First-principles data

amorphous InGaZnO4 (cooled at 3 K/ps), O atom (bonded to 1 In, 1 Ga and 2 Zn; to 1 Ga and 2 Zn without the defect; 3.00 Å from the defect) at an O vacancy (charge 0; the missing O was bonded to 2 Ga and 2 Zn; nearest metals Ga at 1.5 Å, Zn at 1.8 Å, Zn at 1.9 Å, Ga at 2.4 Å and Zn at 3.5 Å) by LAK on r2SCAN geometries (remark: such values missed their lab check; a learned potential made the glass) -> oxygen-17 quadrupolar coupling C_Q 3.07 MHz